Relaxed structures from a DFT study of Sn at the (21-31) twin boundary in hcp Ru

They can include metastable forms and reference structures, such as a clean host or a free molecule. Learned potentials proposed many of the starting structures, and made any amorphous part.

A slab (Ru168, net moment 5.9 μB), relaxed in r2SCAN with the first 24 atoms held:
168
Lattice="8.6692 6.1701 0 -6.474 6.1701 0 0 0 36.56" pbc="T T F"
Ru -3.426 5.297 16.71
Ru 1.621 5.297 16.71
Ru 6.669 5.297 16.71
Ru -2.357 2.965 16.772
Ru 2.691 2.965 16.772
Ru 1.265 9.135 16.772
Ru 0.242 3.263 17.549
Ru -1.184 9.433 17.549
Ru 3.864 9.433 17.549
Ru -5.107 6.9 17.895
Ru -0.059 6.9 17.895
Ru 4.989 6.9 17.895
Ru -2.416 6.271 18.692
Ru 2.632 6.271 18.692
Ru 7.679 6.271 18.692
Ru -1.924 2.556 19.03
Ru 3.123 2.556 19.03
Ru 1.697 8.726 19.03
Ru -0.541 4.71 19.712
Ru 4.506 4.71 19.712
Ru 3.08 10.88 19.712
Ru 0.541 2.297 19.809
Ru -0.885 8.467 19.809
Ru 4.162 8.467 19.809
Ru -5.6 5.98 6.5
Ru 4.468 6.007 6.5
Ru 4.165 9.74 6.611
Ru -0.857 9.767 6.648
Ru 0.592 3.534 6.66
Ru -1.95 3.871 7.285
Ru 3.097 3.979 7.253
Ru 1.686 10.109 7.261
Ru -0.887 1.489 7.43
Ru -2.33 7.72 7.439
Ru 2.722 7.702 7.437
Ru 1.618 1.764 8.107
Ru 0.222 7.904 8.121
Ru 5.289 7.95 8.097
Ru 1.255 5.543 8.206
Ru -3.769 5.565 8.197
Ru 6.299 5.573 8.207
Ru -1.26 5.815 8.931
Ru 3.781 5.829 8.957
Ru 2.364 11.987 8.953
Ru -0.163 3.425 9.106
Ru -1.606 9.583 9.084
Ru 3.45 9.589 9.084
Ru -2.699 3.725 9.814
Ru 2.343 3.731 9.813
Ru 0.91 9.88 9.803
Ru -3.043 7.497 9.958
Ru 2.011 7.489 9.995
Ru 7.058 7.483 9.984
Ru 0.909 1.612 10.705
Ru -0.508 7.781 10.69
Ru 4.529 7.785 10.703
Ru -4.493 5.386 10.832
Ru 0.557 5.39 10.822
Ru 5.606 5.382 10.83
Ru -1.963 5.675 11.529
Ru 3.082 5.673 11.562
Ru 1.652 11.839 11.561
Ru -0.891 3.262 11.711
Ru 4.159 3.26 11.708
Ru 2.73 9.432 11.702
Ru -3.421 3.571 12.405
Ru 1.629 3.568 12.403
Ru 0.201 9.738 12.406
Ru -3.762 7.316 12.569
Ru 1.281 7.316 12.576
Ru 6.331 7.318 12.575
Ru 0.185 1.43 13.319
Ru -1.243 7.6 13.316
Ru 3.807 7.601 13.315
Ru -5.231 5.207 13.443
Ru -0.188 5.205 13.439
Ru 4.863 5.206 13.447
Ru -2.7 5.503 14.162
Ru 2.347 5.504 14.17
Ru 7.395 5.503 14.167
Ru -1.619 3.085 14.281
Ru 3.431 3.084 14.281
Ru 2.004 9.255 14.283
Ru 0.88 3.382 14.971
Ru -0.545 9.551 14.971
Ru 4.503 9.553 14.972
Ru -4.456 7.172 15.224
Ru 0.592 7.173 15.224
Ru 5.639 7.173 15.225
Ru -0.496 1.286 15.956
Ru -0.884 5.07 16.046
Ru 4.163 5.069 16.05
Ru -1.922 7.455 15.951
Ru 3.125 7.455 15.956
Ru 2.738 11.24 16.049
Ru -3.024 4.407 20.52
Ru 2.024 4.406 20.52
Ru 0.599 10.577 20.519
Ru -4.124 6.786 20.629
Ru 0.924 6.785 20.628
Ru 5.972 6.787 20.628
Ru -0.168 0.355 21.379
Ru -1.594 6.526 21.377
Ru 3.453 6.525 21.378
Ru -1.253 2.748 21.593
Ru 3.796 2.749 21.594
Ru 2.369 8.919 21.594
Ru 1.268 2.455 22.277
Ru -0.158 8.625 22.275
Ru 4.887 8.624 22.277
Ru -4.869 4.862 22.372
Ru 0.179 4.862 22.369
Ru 5.226 4.862 22.371
Ru -2.348 4.566 23.107
Ru 2.703 4.565 23.113
Ru 1.277 10.737 23.11
Ru -3.411 6.97 23.261
Ru 1.639 6.967 23.26
Ru 6.684 6.969 23.263
Ru 0.538 0.504 23.984
Ru -0.884 6.674 23.984
Ru 4.161 6.672 23.983
Ru -0.536 2.923 24.147
Ru -1.96 9.096 24.151
Ru 3.087 9.094 24.151
Ru 1.992 2.625 24.862
Ru 0.568 8.79 24.858
Ru 5.614 8.795 24.863
Ru -4.141 5.033 24.993
Ru 0.911 5.029 24.997
Ru 5.96 5.031 24.991
Ru -1.617 4.742 25.707
Ru 3.435 4.739 25.733
Ru 2.011 10.912 25.735
Ru -2.681 7.147 25.869
Ru 2.368 7.144 25.867
Ru 7.415 7.148 25.873
Ru -5.206 6.848 26.587
Ru -0.156 6.849 26.58
Ru 4.893 6.842 26.586
Ru 0.182 3.085 26.736
Ru -1.229 9.247 26.74
Ru 3.803 9.26 26.75
Ru -2.337 2.777 27.468
Ru 2.718 2.776 27.476
Ru 1.296 8.954 27.458
Ru -3.437 5.176 27.605
Ru 1.631 5.185 27.636
Ru 6.664 5.177 27.614
Ru -0.92 4.908 28.327
Ru 4.166 4.912 28.342
Ru 2.714 11.1 28.357
Ru -0.521 1.137 28.472
Ru -1.955 7.292 28.452
Ru 3.095 7.274 28.451
Ru 5.606 7.04 29.14
Ru -4.477 7.054 29.147
Ru 0.552 7.029 29.204
Ru 0.907 3.266 29.328
Ru -0.464 9.45 29.295
Ru 4.573 9.462 29.304
Ru 3.451 2.945 29.938
Ru 2.024 9.106 29.937
Ru -1.62 2.974 29.969
Ru 7.369 5.339 30.072
Ru -2.713 5.351 30.077
Ru 2.336 5.402 30.115
Ru -0.166 5.034 30.747

A slab (Ru167Sn, net moment 0.6 μB), relaxed in r2SCAN with the first 24 atoms held:
168
Lattice="8.6692 6.1701 0 -6.474 6.1701 0 0 0 36.56" pbc="T T F"
Ru -3.426 5.297 16.71
Ru 1.621 5.297 16.71
Ru 6.669 5.297 16.71
Ru -2.357 2.965 16.772
Ru 2.691 2.965 16.772
Ru 1.265 9.135 16.772
Ru 0.242 3.263 17.549
Ru -1.184 9.433 17.549
Ru 3.864 9.433 17.549
Ru -5.107 6.9 17.895
Ru -0.059 6.9 17.895
Ru 4.989 6.9 17.895
Ru -2.416 6.271 18.692
Ru 2.632 6.271 18.692
Ru 7.679 6.271 18.692
Ru -1.924 2.556 19.03
Ru 3.123 2.556 19.03
Ru 1.697 8.726 19.03
Ru -0.541 4.71 19.712
Ru 4.506 4.71 19.712
Ru 3.08 10.88 19.712
Ru 0.541 2.297 19.809
Ru -0.885 8.467 19.809
Ru 4.162 8.467 19.809
Sn -0.616 6.033 6.187
Ru -5.603 5.983 6.492
Ru 4.486 6.013 6.496
Ru 0.579 3.543 6.624
Ru 4.173 9.727 6.608
Ru -0.862 9.782 6.622
Ru 3.104 3.978 7.247
Ru -1.982 3.853 7.27
Ru 1.694 10.112 7.26
Ru -0.892 1.51 7.421
Ru -2.369 7.739 7.412
Ru 2.734 7.706 7.438
Ru 1.625 1.754 8.114
Ru 0.231 7.933 8.109
Ru 5.278 7.929 8.115
Ru -3.791 5.567 8.208
Ru 1.291 5.55 8.223
Ru 6.305 5.564 8.204
Ru 2.358 11.99 8.945
Ru -1.277 5.812 8.957
Ru 3.792 5.824 8.958
Ru -0.164 3.418 9.09
Ru -1.6 9.585 9.072
Ru 3.456 9.59 9.086
Ru -2.699 3.733 9.809
Ru 2.345 3.722 9.818
Ru 0.915 9.885 9.808
Ru -3.047 7.49 9.962
Ru 2.013 7.486 9.982
Ru 7.06 7.489 9.984
Ru 0.908 1.62 10.701
Ru -0.51 7.776 10.675
Ru 4.529 7.782 10.706
Ru -4.492 5.388 10.83
Ru 0.556 5.381 10.818
Ru 5.61 5.381 10.829
Ru -1.962 5.674 11.544
Ru 3.082 5.67 11.559
Ru 1.653 11.84 11.561
Ru -0.893 3.264 11.706
Ru 4.165 3.255 11.703
Ru 2.732 9.432 11.705
Ru -3.423 3.57 12.407
Ru 1.631 3.57 12.402
Ru 0.204 9.741 12.406
Ru -3.763 7.317 12.572
Ru 1.279 7.317 12.57
Ru 6.331 7.316 12.574
Ru 0.184 1.43 13.316
Ru -1.243 7.6 13.316
Ru 3.804 7.599 13.316
Ru -5.231 5.208 13.443
Ru -0.186 5.207 13.444
Ru 4.864 5.205 13.446
Ru -2.7 5.504 14.161
Ru 2.347 5.505 14.168
Ru 7.395 5.502 14.166
Ru -1.617 3.086 14.279
Ru 3.432 3.086 14.28
Ru 2.004 9.254 14.283
Ru 0.881 3.382 14.97
Ru -0.545 9.552 14.971
Ru 4.504 9.552 14.97
Ru -4.456 7.173 15.221
Ru 0.592 7.173 15.223
Ru 5.64 7.173 15.223
Ru -1.922 7.456 15.949
Ru -0.496 1.285 15.956
Ru -0.884 5.069 16.045
Ru 4.163 5.069 16.05
Ru 3.125 7.455 15.956
Ru 2.738 11.24 16.05
Ru -3.024 4.407 20.519
Ru 2.024 4.407 20.519
Ru 0.597 10.577 20.519
Ru -4.124 6.786 20.627
Ru 0.923 6.786 20.627
Ru 5.971 6.786 20.627
Ru -0.169 0.356 21.378
Ru -1.595 6.526 21.378
Ru 3.452 6.526 21.378
Ru -1.253 2.749 21.593
Ru 3.795 2.749 21.593
Ru 2.368 8.919 21.593
Ru 1.266 2.454 22.278
Ru -0.16 8.624 22.278
Ru 4.888 8.624 22.278
Ru -4.869 4.862 22.37
Ru 0.179 4.863 22.371
Ru 5.226 4.863 22.371
Ru -2.346 4.566 23.111
Ru 2.702 4.566 23.112
Ru 1.276 10.736 23.112
Ru -3.411 6.968 23.261
Ru 1.637 6.968 23.261
Ru 6.684 6.968 23.261
Ru 0.539 0.504 23.981
Ru -0.888 6.674 23.981
Ru 4.16 6.674 23.982
Ru -0.538 2.925 24.153
Ru -1.964 9.096 24.152
Ru 3.083 9.095 24.153
Ru 1.99 2.623 24.861
Ru 0.564 8.793 24.861
Ru 5.611 8.793 24.86
Ru -4.138 5.031 24.991
Ru 0.91 5.031 24.991
Ru 5.958 5.031 24.992
Ru -1.613 4.742 25.731
Ru 3.435 4.742 25.731
Ru 2.008 10.912 25.731
Ru -2.683 7.146 25.862
Ru 2.366 7.146 25.863
Ru 7.413 7.145 25.861
Ru -5.206 6.844 26.583
Ru -0.158 6.845 26.582
Ru 4.89 6.846 26.582
Ru 0.179 3.086 26.747
Ru -1.249 9.256 26.748
Ru 3.8 9.256 26.748
Ru -2.333 2.771 27.479
Ru 2.714 2.773 27.479
Ru 1.287 8.943 27.479
Ru -3.43 5.179 27.616
Ru 1.618 5.178 27.616
Ru 6.666 5.18 27.615
Ru -0.522 1.111 28.449
Ru -0.902 4.924 28.359
Ru 4.144 4.926 28.36
Ru -1.949 7.282 28.445
Ru 3.101 7.285 28.448
Ru 2.72 11.092 28.361
Ru -4.49 7.056 29.139
Ru 0.555 7.056 29.137
Ru 5.611 7.058 29.143
Ru 0.953 3.303 29.304
Ru -0.475 9.473 29.302
Ru 4.575 9.469 29.301
Ru -1.59 2.937 29.938
Ru 3.455 2.931 29.943
Ru 2.02 9.098 29.943
Ru -2.723 5.345 30.065
Ru 2.32 5.348 30.066
Ru 7.369 5.344 30.064

A slab (Ru168Sn, net moment 4 μB), relaxed in r2SCAN with the first 24 atoms held:
169
Lattice="8.6692 6.1701 0 -6.474 6.1701 0 0 0 36.56" pbc="T T F"
Ru -3.426 5.297 16.71
Ru 1.621 5.297 16.71
Ru 6.669 5.297 16.71
Ru -2.357 2.965 16.772
Ru 2.691 2.965 16.772
Ru 1.265 9.135 16.772
Ru 0.242 3.263 17.549
Ru -1.184 9.433 17.549
Ru 3.864 9.433 17.549
Ru -5.107 6.9 17.895
Ru -0.059 6.9 17.895
Ru 4.989 6.9 17.895
Ru -2.416 6.271 18.692
Ru 2.632 6.271 18.692
Ru 7.679 6.271 18.692
Ru -1.924 2.556 19.03
Ru 3.123 2.556 19.03
Ru 1.697 8.726 19.03
Ru -0.541 4.71 19.712
Ru 4.506 4.71 19.712
Ru 3.08 10.88 19.712
Ru 0.541 2.297 19.809
Ru -0.885 8.467 19.809
Ru 4.162 8.467 19.809
Sn 1.938 5.769 5.512
Ru 4.523 6.009 6.45
Ru -5.604 5.994 6.492
Ru -0.616 6.002 6.466
Ru 0.549 3.539 6.583
Ru -0.867 9.741 6.619
Ru 4.211 9.767 6.621
Ru 3.106 3.889 7.248
Ru -1.932 3.93 7.251
Ru 1.699 10.118 7.262
Ru -0.903 1.52 7.423
Ru -2.313 7.683 7.435
Ru 2.726 7.72 7.391
Ru 1.639 1.762 8.104
Ru 0.21 7.938 8.116
Ru 5.251 7.909 8.102
Ru -3.782 5.572 8.204
Ru 1.237 5.565 8.226
Ru 6.332 5.556 8.217
Ru 3.791 5.813 8.917
Ru 2.361 11.987 8.947
Ru -1.267 5.82 8.956
Ru -0.162 3.42 9.076
Ru -1.584 9.579 9.097
Ru 3.47 9.592 9.095
Ru -2.691 3.728 9.815
Ru 2.351 3.732 9.808
Ru 0.928 9.889 9.817
Ru -3.04 7.491 9.983
Ru 2.013 7.482 9.962
Ru 7.052 7.484 9.976
Ru 0.907 1.621 10.696
Ru -0.511 7.784 10.699
Ru 4.527 7.784 10.696
Ru -4.489 5.386 10.828
Ru 0.557 5.382 10.838
Ru 5.603 5.385 10.821
Ru -1.968 5.669 11.562
Ru 3.082 5.672 11.552
Ru 1.654 11.844 11.559
Ru -0.889 3.26 11.708
Ru 4.159 3.261 11.705
Ru 2.735 9.43 11.707
Ru -3.418 3.567 12.402
Ru 1.627 3.566 12.405
Ru 0.205 9.741 12.403
Ru -3.767 7.317 12.573
Ru 1.285 7.317 12.572
Ru 6.328 7.316 12.572
Ru 0.183 1.429 13.316
Ru -1.242 7.601 13.315
Ru 3.806 7.599 13.316
Ru -5.232 5.205 13.445
Ru -0.183 5.207 13.445
Ru 4.862 5.206 13.443
Ru -2.699 5.504 14.167
Ru 2.348 5.504 14.165
Ru 7.394 5.505 14.167
Ru -1.617 3.084 14.28
Ru 3.431 3.086 14.281
Ru 2.005 9.255 14.282
Ru 0.882 3.382 14.971
Ru -0.544 9.553 14.971
Ru 4.504 9.552 14.971
Ru -4.456 7.172 15.223
Ru 0.592 7.173 15.221
Ru 5.64 7.173 15.223
Ru -0.496 1.285 15.955
Ru 4.164 5.069 16.048
Ru -1.922 7.455 15.955
Ru 3.126 7.455 15.955
Ru 2.737 11.24 16.049
Ru -0.885 5.07 16.051
Ru -3.024 4.407 20.518
Ru 2.024 4.407 20.518
Ru 0.597 10.577 20.519
Ru -4.125 6.786 20.627
Ru 0.923 6.786 20.627
Ru 5.97 6.786 20.627
Ru -0.169 0.356 21.378
Ru -1.595 6.525 21.377
Ru 3.452 6.526 21.378
Ru -1.253 2.749 21.593
Ru 3.795 2.749 21.593
Ru 2.368 8.919 21.593
Ru 1.266 2.454 22.278
Ru -0.16 8.624 22.278
Ru 4.888 8.624 22.278
Ru -4.869 4.863 22.37
Ru 0.179 4.862 22.371
Ru 5.226 4.862 22.37
Ru -2.346 4.566 23.112
Ru 2.702 4.566 23.112
Ru 1.276 10.736 23.111
Ru -3.411 6.968 23.261
Ru 1.637 6.968 23.261
Ru 6.684 6.968 23.261
Ru 0.538 0.504 23.981
Ru -0.888 6.674 23.982
Ru 4.16 6.674 23.981
Ru -0.538 2.925 24.152
Ru -1.965 9.095 24.153
Ru 3.084 9.095 24.153
Ru 1.99 2.623 24.861
Ru 0.563 8.793 24.86
Ru 5.612 8.793 24.861
Ru -4.138 5.031 24.991
Ru 0.91 5.031 24.991
Ru 5.958 5.031 24.991
Ru -1.613 4.742 25.731
Ru 3.434 4.742 25.73
Ru 2.008 10.912 25.731
Ru -2.682 7.146 25.863
Ru 2.365 7.145 25.861
Ru 7.413 7.146 25.862
Ru -5.205 6.845 26.582
Ru -0.158 6.846 26.582
Ru 4.89 6.844 26.583
Ru 0.177 3.086 26.748
Ru -1.248 9.256 26.748
Ru 3.8 9.256 26.747
Ru -2.334 2.773 27.479
Ru 2.713 2.773 27.479
Ru 1.289 8.941 27.479
Ru -3.43 5.178 27.615
Ru 1.618 5.179 27.615
Ru 6.666 5.178 27.616
Ru -0.523 1.112 28.445
Ru -0.904 4.926 28.36
Ru 4.146 4.922 28.361
Ru -1.947 7.285 28.448
Ru 3.1 7.281 28.449
Ru 2.72 11.094 28.359
Ru -4.493 7.056 29.137
Ru 0.563 7.057 29.143
Ru 5.605 7.056 29.139
Ru 0.952 3.302 29.302
Ru -0.473 9.469 29.301
Ru 4.574 9.473 29.304
Ru -1.593 2.931 29.943
Ru 3.446 2.927 29.943
Ru 2.032 9.107 29.938
Ru -2.727 5.348 30.065
Ru 2.322 5.344 30.064
Ru 7.372 5.345 30.065
